Calculated properties

* Pb2STe (R-3m), +1% biaxial strain in the (11-20) plane, other dimensions held: PBEsol ⟨d_NN⟩ 3.045 Å, shortest center-to-vertex distance in the Te coordination polyhedron 3.209 Å, maximum first-shell bond length around tellurium 3.218 Å
* D03 Fe3Ge: PBE DOS near E_F (about ±0.2 eV) 0.831 states/eV per atom, Fermi velocity averaged over the Fermi surface 2.934 10⁵ m/s, spin polarization P close to the Fermi level -19.76 %, shear modulus (VRH average) 57.47 GPa, C11 192.1 GPa, C12 162.8 GPa